Calculated properties

According to PBEsol ΔSCF on r2SCAN+rVV10 geometries, a Cl atom (bonded to Ta; Cl-Ta 2.35 Å; one of 4 alike) of intact adsorbed TaCl5 on low-cristobalite SiO2 (101) facet terminated by single silanols at 4.9/nm² (surface coverage 0.61 nm⁻²) (remark: not checked against measurements) has a core-level Cl 2p3/2 binding-energy shift (relative to Cl bonded to Ta in gaseous TaCl5, a mean over 5 such atoms) of -1.24 eV.
At the RPBE ΔSCF on r2SCAN+rVV10 geometries level, an N atom (bonded to 2 C and Si; N-C 1.46 to 1.47 Å, N-Si 1.72 Å) of intact adsorbed SiH2(NEt2)2 on H-covered Ru(0001) (θ = 1 ML, fcc sites) (surface coverage 0.63 nm⁻²) (remark: not checked against measurements; at best metastable, as a reacted form is lower) shows a core-level N 1s binding-energy shift (relative to N bonded to 2 C and Si in gaseous SiH2(NEt2)2, after adding the adsorbate-free surface's work function) of -0.58 eV.
At the HSE06 ΔSCF on r2SCAN+rVV10 geometries level, an O atom (in C2H5OZn; bonded to C and Zn, and to Zn of the surface) of the adsorbed product of the step O-ZnEt* + H2O2 → O-Zn(OEt)* + H2O (earlier: ZnEt2 binds at O-H and loses Et as C2H6) on hydroxyl-covered wurtzite-type ZnO(0001) bearing 5.6 bridge-bonded OH groups per square nanometer (surface coverage 0.92 nm⁻²) (remark: not checked against measurements; the slab has an unscreened polarization field; the product may have lower forms) shows a core-level O 1s binding-energy shift (relative to O bonded to H and O in gaseous H2O2) of -6.80 eV.
At the r²SCAN level, a Ga atom (bonded to 4 O; 3.59 Å from the defect) at an O vacancy holding two H (charge +2; as one H on metal and a hydroxyl; the missing O was bonded to 1 In and 2 Ga; nearest metals Ga at 1.9 Å, In at 2.2 Å, Ga at 2.5 Å, Ga at 2.8 Å and Ga at 3.6 Å) in amorphous InGaO_x (In/Ga = 1/2) (remark: such values missed their lab check; a learned potential made the glass; the sign means little, as η is near 1) shows a quadrupole coupling C_Q of ⁷¹Ga of -15.6 MHz and a field-gradient asymmetry η of 0.94.
At the HISS level, C on Ga's site with added H near the interface of SiO2 on the polar faces of GaN (Ga-face GaN(0001)/SiO2, interface no. 1, 3.7 Å on the GaN side) (remark: one site in one model; shallow levels aren't counted; the passivant doesn't stay bonded at the defect) shows a stable charge with the Fermi level at the VBM of GaN of 2 e and a stable charge with the Fermi level at the CBM of GaN of 0.00 e.
At the DD-r2SCAN level, C_{N}–Zr_{Al} in wurtzite AlN (ground-state structure at each charge state q) (remark: not checked against measurements) shows a lowest principal value of the elastic dipole (positive if it expands the crystal) (charge -1, Fermi level at the valence band top) of 4.4 eV, a middle principal value of the elastic dipole (positive if it expands the crystal) (charge -1, Fermi level at the valence band top) of 24.9 eV and a highest principal value of the elastic dipole (positive if it expands the crystal) (charge -1, Fermi level at the valence band top) of 28.8 eV.
According to rev-vdW-DF2, IrF6 adsorbed on Ir(211) precovered with 3.7 Si per nm² (1.09 nm² cell) (remark: it may split as it lands) has a net Bader charge on the adsorbate of -2.09 e, a work function change on adsorption of 1.47 eV and a highest harmonic wavenumber of the adsorbate of 629 cm-1.
According to HSE06, C_{Ge}–N_{Ge} in α-Ge (ground-state structure at each charge state q) has a relaxation volume (charge 0) of -37.1 Å³, a slope of the formation energy with tensile biaxial strain in the (001) plane (charge 0) of 218 meV/%, a slope of the formation energy with tensile strain under uniaxial stress along [110] (charge 0, minimum over orientations) of 20 meV/% and a slope of the formation energy with tensile strain under uniaxial stress along [110] (charge 0, maximum over orientations) of 193 meV/%.
According to ωB97M-V//ωB97X-D3(BJ), the product complex of the gas-phase ligand exchange Ti(N(CH3)2)2Cl2 + Si2H6 → TiH(N(CH3)2)Cl2 + CH3N(CH3)SiH2SiH3 (calculated as a singlet) (remark: not checked against measurements) has an enthalpy at 298 K relative to the separated reactants of 15.3 kJ/mol.
According to HSE06, B_{Si}–Si_{N} in β-Si3N4 (N site type: 3 × Si at mean 1.73 Å, spin polarization 0 μB at q = 0 and 1 μB at q = -1) (remark: the same atoms are lower as another defect; one charge is never the lowest (negative U); from an extrapolated curve; such barriers missed their lab check, and real ones can be far lower) has a classical capture barrier from the configuration-coordinate curves (electron capture at charge 0) of 0.00 eV.
At the r²SCAN level, an H atom (of a hydroxyl; nearest O at 0.977 and 2.31 Å; its O has Ga at 1.89 Å (which has 4 O), Zn at 2.15 Å (4 O), Zn at 2.15 Å (5 O)) at interstitial H (charge +1; as a hydroxyl; nearest metals Ga at 2.3 Å, Zn at 2.6 Å, Zn at 2.6 Å, Ga at 3.1 Å and Zn at 3.1 Å) in amorphous GaZnO_x (Ga/Zn = 2/1) (remark: such values missed their lab check, which had only other elements; a learned potential made the glass) shows a quadrupole coupling C_Q of ²H of 0.264 MHz and a field-gradient asymmetry η of 0.08.
According to r²SCAN, Zn at the Σ9 (114)[1-10] symmetric tilt grain boundary in bcc W (substituting for W 2.0 Å from the boundary plane, one solute atom per 0.85 nm²) (remark: this method missed its lab check) has a segregation energy from a substitutional site in bulk W (negative if bound) of -0.41 eV.